First-principles data

Compound & Symmetry & System & Method & Remark & Result \\
\hline
rhombohedral C$_{3}$Si$_{5}$ & #160 & - & non-SCC DFTB (tight binding) & doubtful: it relaxed to a cell whose proportions differ from the given one's by over 8% & volume 15 Å³ per atom \\
Y2SiS & P4/mmm & on the lattice of Y2SiSe & HSEsol & - & lowest optical phonon at the zone centre (negative if imaginary) 108.1 cm⁻¹ \\